Simulation summary

Compound & Space group & System & Functional & Remark & Result \\
\hline
rhombohedral silver lead manganese chloride Ag₂PbMnCl₆ & R3̄ & - & r²SCAN & - & reciprocal of the direction-averaged inverse hole effective mass 0.960 m0; largest atomic spin magnetic moment 4.569 μ_B \\
Cs2Rb2HgBi2 & R-3m & - & r²SCAN & doubtful & reciprocal of the direction-averaged inverse hole effective mass 1.211 m0 \\
orthorhombic cadmium zinc telluride Cd₃ZnTe₄ & Pmc2₁ & - & GGA-PBEsol & - & reciprocal of the direction-averaged inverse hole effective mass 0.183 m0; arithmetic mean of the Voigt and Reuss shear moduli 15.53 GPa; polycrystalline Young's modulus (Hill) 41.58 GPa; Poisson's ratio (Voigt–Reuss–Hill average) 0.339; longitudinal sound velocity vl (polycrystalline) 3.304 km s⁻¹ \\
triclinic hafnium palladium sulfide Hf₂PdS₆ & P1̄ & - & MS1 & doubtful & reciprocal of the direction-averaged inverse hole effective mass 1.216 m0 \\
monoclinic aluminum gallium oxide AlGa₃O₄ & C2 & - & AK13 & doubtful & reciprocal of the direction-averaged inverse hole effective mass 0.800 m0 \\
triclinic yttrium scandium aluminum oxide Y₁₆Sc₃Al₅O₃₆ & P1 & - & AM05 & doubtful & reciprocal of the direction-averaged inverse hole effective mass 5.163 m0 \\
monoclinic AlInTe₂S & Cm & - & r2SCAN+D3(BJ) & - & reciprocal of the direction-averaged inverse hole effective mass 0.423 m0; arithmetic mean of the Voigt and Reuss shear moduli 12.29 GPa; polycrystalline Young's modulus (Hill) 32.21 GPa; mixing energy relative to InAlS₃ and InAlTe₃ in the Cmc21 structure 58.07 meV atom⁻¹; Poisson's ratio (Voigt–Reuss–Hill average) 0.311 \\
monoclinic cadmium mercury zinc sulfide CdHg₃Zn₆S₁₀ & Pm & - & GGA-PBEsol & - & reciprocal of the direction-averaged inverse hole effective mass 0.333 m0; mixing energy relative to Hg₂Zn₃S₅ and Cd₂Zn₃S₅ in the R3m structure -0.217 meV atom⁻¹ \\
monoclinic francium cadmium iodide FrCdI₃ & C2/m & - & GGA-PBEsol & - & reciprocal of the direction-averaged inverse hole effective mass 0.770 m0; arithmetic mean of the Voigt and Reuss shear moduli 3.12 GPa; polycrystalline Young's modulus (Hill) 8.15 GPa; Poisson's ratio (Voigt–Reuss–Hill average) 0.307; longitudinal sound velocity vl (polycrystalline) 1.480 km s⁻¹ \\
monoclinic strontium lead oxide Sr₃Pb₅O₈ & Cm & - & rev-vdW-DF2 & - & reciprocal of the direction-averaged inverse hole effective mass 0.429 m0 \\
Cu2HfSe2S & P21/m & - & vdW-DF3-opt1 & - & reciprocal of the direction-averaged inverse hole effective mass 0.367 m0 \\
orthorhombic gold oxide Au₂O₃ & Fdd2 & - & GGA-PBEsol & - & reciprocal of the direction-averaged inverse hole effective mass 2.035 m0 \\
InGa3Al8As12 & Cm & - & PBEsol+D3(BJ) & - & reciprocal of the direction-averaged inverse hole effective mass 0.191 m0 \\
La6BiSbO6 & Cm & - & r²SCAN & doubtful & reciprocal of the direction-averaged inverse hole effective mass 0.351 m0 \\
Sn3O4 & P21/c & - & rev-vdW-DF2 & - & reciprocal of the direction-averaged inverse hole effective mass 2.755 m0 \\
trigonal scandium copper silver selenide Sc₃Cu₂AgSe₆ & P3̄1m & - & r²SCAN & - & reciprocal of the direction-averaged inverse hole effective mass 0.298 m0; arithmetic mean of the Voigt and Reuss shear moduli 23.28 GPa; polycrystalline Young's modulus (Hill) 63.37 GPa; Poisson's ratio (Voigt–Reuss–Hill average) 0.361; longitudinal sound velocity vl (polycrystalline) 4.302 km s⁻¹; speed of sound (shear waves, polycrystal) 2.006 km s⁻¹ \\
orthorhombic aluminum manganese tungsten oxide Al₂MnWO₈ & Cmmm & - & HSE06 & - & reciprocal of the direction-averaged inverse hole effective mass 1.677 m0; largest atomic spin magnetic moment 2.726 μ_B \\
trigonal potassium copper iridium hydride K₂CuIrH₆ & P3̄m1 & - & GGA-PBEsol & doubtful & reciprocal of the direction-averaged inverse hole effective mass 1.783 m0 \\
triclinic V₂SeS₃N₆Cl₄ & P1 & - & r2SCAN+D3(BJ) & - & reciprocal of the direction-averaged inverse hole effective mass 4.232 m0; mixing energy relative to VS₂N₃Cl₂ and VSe₂N₃Cl₂ in the P1̄ structure -2.901 meV atom⁻¹ \\
tetragonal CdAcAsO & P4/nmm & - & GGA-PBEsol & - & reciprocal of the direction-averaged inverse hole effective mass 0.234 m0 \\
monoclinic ZnMgSiO₄ & P2/m & - & r²SCAN & doubtful & reciprocal of the direction-averaged inverse hole effective mass 2.749 m0 \\
monoclinic hafnium zirconium tin sulfide Hf₂ZrSnS₈ & C2/m & ultrathin sheet, layer number N = 1 & rVV10 & - & reciprocal of the direction-averaged inverse hole effective mass 0.387 m0 \\
orthorhombic MgGe₂O₅ & Pbam & - & GGA-PBEsol & - & reciprocal of the direction-averaged inverse hole effective mass 2.525 m0 \\
CaCu3Si3GeO12 & R-3 & - & r²SCAN & - & reciprocal of the direction-averaged inverse hole effective mass 4.340 m0; arithmetic mean of the Voigt and Reuss shear moduli 172.5 GPa; polycrystalline Young's modulus (Hill) 425.3 GPa; largest atomic spin magnetic moment 0.688 μ_B; mixing energy relative to CaCu₃Ge₄O₁₂ and CaCu₃Si₄O₁₂ in the Im3̄ structure 5.983 meV atom⁻¹; Poisson's ratio (Voigt–Reuss–Hill average) 0.233 \\
monoclinic yttrium gallium iodide YGaI₄ & C2/m & ultrathin sheet, number of layers: 3 & r²SCAN & - & reciprocal of the direction-averaged inverse hole effective mass 0.496 m0 \\
monoclinic Zn₂Ca₃BaN₂Sb₂ & Pm & - & WC & doubtful: the gap is so narrow that the bands may be inverted & reciprocal of the direction-averaged inverse hole effective mass 0.179 m0 \\
monoclinic silver zinc gallium telluride AgZnGaTe₃ & Cm & - & mTASK & - & reciprocal of the direction-averaged inverse hole effective mass 0.607 m0 \\
YS2 & C2/m & - & r2SCAN+SOC & - & reciprocal of the direction-averaged inverse hole effective mass 1.201 m0 \\
monoclinic Zn₄Ba₈N₄SbAs₂P & Cm & - & r²SCAN & doubtful & reciprocal of the direction-averaged inverse hole effective mass 0.305 m0 \\
monoclinic Zr₂Hf₃S₅Se₅ & Cm & ultrathin sheet, number of layers: 2 & r2SCAN+D3(BJ) & - & reciprocal of the direction-averaged inverse hole effective mass 0.224 m0 \\
monoclinic strontium scandium copper telluride SrScCuTe₃ & P2₁/m & - & optB88-vdW & - & reciprocal of the direction-averaged inverse hole effective mass 0.412 m0 \\
trigonal Al₂SrGe₂O₈ & P3̄ & - & GGA-PBEsol & doubtful & reciprocal of the direction-averaged inverse hole effective mass 5.681 m0 \\